First-principles data

Q: What does CCSD(T)//ωB97X-D3(BJ) give for the gas-phase DEA reaction SnHCl + e⁻ → SnH⁻ + Cl (remark: not checked against measurements)?
A: The thermochemical threshold at 0 K is 2.63 eV.

Task: estimate the B2GP-PLYP-D3(BJ)//ωB97X-D3(BJ) result for the gas-phase dissociative electron attachment e⁻ + IrMe(CO)4 → IrMe(CO)3⁻ + CO (remark: not checked against measurements).
Answer: thermochemical threshold at 0 K -0.25 eV

Task: estimate the r²SCAN-D4//ωB97X-D3(BJ) result for the reaction POBr₃(g) + e⁻ → PBr₃⁺(g) + O(g) + 2e⁻ (remark: not checked against measurements).
Answer: thermochemical threshold at 0 K 14.30 eV

Task: estimate the ωB97M-V//ωB97X-D3(BJ) result for the gas-phase dissociative electron attachment e⁻ + ZnEt(tBu) → Zn(tBu) + C2H5⁻ (remark: not checked against measurements).
Answer: thermochemical threshold at 0 K 2.94 eV

Task: estimate the PBE0-D3(BJ)//ωB97X-D3(BJ) result for the gas-phase dissociative electron attachment e⁻ + BCl2(dmp) → BCl2 + dmp⁻ (dmp: 3-dimethylaminopropyl) (remark: not checked against measurements).
Answer: thermochemical threshold at 0 K 5.36 eV

Q: What does CCSD(T)//ωB97X-D3(BJ) give for the gas-phase dissociative ionization e⁻ + GeHMeCl2 → GeHMeCl⁺ + Cl + 2 e⁻ (remark: not checked against measurements)?
A: The thermochemical threshold at 0 K is 11.62 eV.

Q: What does r²SCAN-D4//ωB97X-D3(BJ) give for dissociative electron capture by gaseous SnH(SiH₃) to form the SnH⁻ anion and neutral SiH₃ (remark: not checked against measurements)?
A: The thermochemical threshold at 0 K is 0.73 eV.

Q: What does ωB97M-V//ωB97X-D3(BJ) give for the dissociative (e,2e) ionization of gas-phase Sn(NH₂)₂ to NH₂⁺ and neutral Sn(NH₂) (remark: not checked against measurements)?
A: The thermochemical threshold at 0 K is 14.33 eV.

Task: estimate the ωB97M-V//ωB97X-D3(BJ) result for the gas-phase ion-pair formation e⁻ + Te2 → Te⁺ + Te⁻ + e⁻ (parent molecule: ditellurium) (remark: not checked against measurements).
Answer: thermochemical threshold at 0 K 9.24 eV

Q: What does ωB97M-V//ωB97X-D3(BJ) give for dissociative electron attachment to gas-phase GeCl₂(C₂H₄) yielding Cl⁻ and GeCl(C₂H₄) (remark: not checked against measurements)?
A: The thermochemical threshold at 0 K is 0.09 eV.

Q: What does r²SCAN-D4//ωB97X-D3(BJ) give for dissociative ionization of gas-phase CF₂=CH by electron impact to give H⁺ + CF₂C + 2e⁻ (parent molecule: 2,2-difluorovinyl radical) (remark: not checked against measurements)?
A: The thermochemical threshold at 0 K is 18.32 eV.

Task: estimate the PBE0-D3(BJ)//ωB97X-D3(BJ) result for the gas-phase dissociative electron attachment e⁻ + GaCl2(dmp) → GaCl2⁻ + dmp (dmp: 3-dimethylaminopropyl) (remark: not checked against measurements).
Answer: thermochemical threshold at 0 K 1.05 eV

Task: estimate the CCSD(T)//ωB97X-D3(BJ) result for the gas-phase dissociative electron attachment e⁻ + NHtBu → tBu⁻ + NH (parent molecule: tert-butylaminyl radical) (remark: not checked against measurements).
Answer: thermochemical threshold at 0 K 3.31 eV

Q: What does ωB97M-V//ωB97X-D3(BJ) give for dissociative electron ionisation of an isolated SnF₃Cl molecule giving neutral SnF₂Cl, F⁺ and 2 outgoing electrons (remark: not checked against measurements)?
A: The thermochemical threshold at 0 K is 21.99 eV.

Task: estimate the ωB97M-V//ωB97X-D3(BJ) result for the gas-phase DEA reaction RuO₂H + e⁻ → RuO₂⁻ + H (remark: not checked against measurements).
Answer: thermochemical threshold at 0 K 0.17 eV

Task: estimate the r²SCAN-D4//ωB97X-D3(BJ) result for the gas-phase DEA channel Ir(PF₃)₂ + e⁻ → Ir(PF₃) + PF₃⁻ (remark: not checked against measurements).
Answer: thermochemical threshold at 0 K 1.94 eV

Q: What does ωB97M-V//ωB97X-D3(BJ) give for the gas-phase dissociative ionization e⁻ + SiMe2Cl2 → SiMeCl2⁺ + CH3 + 2 e⁻ (remark: not checked against measurements)?
A: The thermochemical threshold at 0 K is 11.19 eV.

Task: estimate the r²SCAN-D4//ωB97X-D3(BJ) result for Cl⁻ formation from gaseous NbOCl₂ by electron-induced ion-pair dissociation, leaving NbOCl⁺ (remark: not checked against measurements).
Answer: thermochemical threshold at 0 K 9.22 eV

Task: estimate the B2GP-PLYP-D3(BJ)//ωB97X-D3(BJ) result for the reaction PCl₃(g) + e⁻ → PCl₂⁺(g) + Cl(g) + 2e⁻ (remark: not checked against measurements).
Answer: thermochemical threshold at 0 K 11.78 eV

Task: estimate the r²SCAN-D4//ωB97X-D3(BJ) result for the electron-induced fragmentation of gas-phase NiS into S⁺, a neutral nickel atom and 2 outgoing electrons (remark: not checked against measurements; an electronic state is unsure).
Answer: thermochemical threshold at 0 K 14.28 eV

Task: estimate the r²SCAN-D4//ωB97X-D3(BJ) result for the gas-phase ion-pair formation e⁻ + ZrCl(NMe2) → Zr(NMe2)⁺ (rearranged) + Cl⁻ + e⁻ (remark: not checked against measurements; a ground state's spin is unsure).
Answer: thermochemical threshold at 0 K 7.42 eV

Task: estimate the r²SCAN-D4//ωB97X-D3(BJ) result for the gas-phase dissociative ionization e⁻ + BiPh → Bi⁺ + Ph + 2 e⁻ (remark: not checked against measurements; an atom's spin-orbit lowering may be too small).
Answer: thermochemical threshold at 0 K 9.62 eV

Task: estimate the r²SCAN-D4//ωB97X-D3(BJ) result for the gas-phase dissociative ionization e⁻ + GaBr3(CO) → GaBr3⁺ + CO + 2 e⁻ (remark: not checked against measurements).
Answer: thermochemical threshold at 0 K 10.51 eV

Q: What does B2GP-PLYP-D3(BJ)//ωB97X-D3(BJ) give for the gas-phase dissociative electron attachment e⁻ + GaH2(OMe) → GaH(OMe) + H⁻ (remark: not checked against measurements)?
A: The thermochemical threshold at 0 K is 2.79 eV.

Q: What does PBE0-D3(BJ)//ωB97X-D3(BJ) give for the gas-phase ion-pair formation e⁻ + Cu(acac)(NH3) → Cu(NH3)⁺ + acac⁻ + e⁻ (acac: acetylacetonato) (remark: not checked against measurements)?
A: The thermochemical threshold at 0 K is 7.08 eV.

Q: What does ωB97M-V//ωB97X-D3(BJ) give for the gas-phase DEA reaction MnOCl + e⁻ → MnCl⁻ + O (remark: not checked against measurements; spin-contaminated)?
A: The thermochemical threshold at 0 K is 2.50 eV.

Q: What does ωB97M-V//ωB97X-D3(BJ) give for the gas-phase ion-pair formation e⁻ + MoO(OMe)2 → MoO(OMe)⁻ + OCH3⁺ (rearranged) + e⁻ (remark: not checked against measurements; a ground state's spin is unsure)?
A: The thermochemical threshold at 0 K is 10.01 eV.

Q: What does ωB97M-V//ωB97X-D3(BJ) give for the O₂CH⁺ (isomerized) + Ga + 2e⁻ channel in electron-impact ionization of gas-phase Ga(O₂CH) (remark: not checked against measurements)?
A: The thermochemical threshold at 0 K is 12.26 eV.

Task: estimate the B2GP-PLYP-D3(BJ)//ωB97X-D3(BJ) result for the gas-phase dissociative ionization e⁻ + ZrCl3(StBu) → ZrCl2(StBu)⁺ + Cl + 2 e⁻ (remark: not checked against measurements).
Answer: thermochemical threshold at 0 K 11.56 eV

Task: estimate the PBE0-D3(BJ)//ωB97X-D3(BJ) result for the gas-phase dissociative ionization e⁻ + Ir(EtCp)(cod) → Ir(cod) + EtCp⁺ + 2 e⁻ (cod: 1,5-cyclooctadiene) (remark: not checked against measurements; a ground state's spin is unsure).
Answer: thermochemical threshold at 0 K 12.78 eV

Q: What does B2GP-PLYP-D3(BJ)//ωB97X-D3(BJ) give for the gas-phase dissociative electron attachment e⁻ + AlMe2(NiPr2) → AlMe(NiPr2) + CH3⁻ (remark: not checked against measurements)?
A: The thermochemical threshold at 0 K is 3.53 eV.

Q: What does B2GP-PLYP-D3(BJ)//ωB97X-D3(BJ) give for the gas-phase DEA reaction GeH₂Br + e⁻ → GeHBr⁻ + H (remark: not checked against measurements)?
A: The thermochemical threshold at 0 K is 0.52 eV.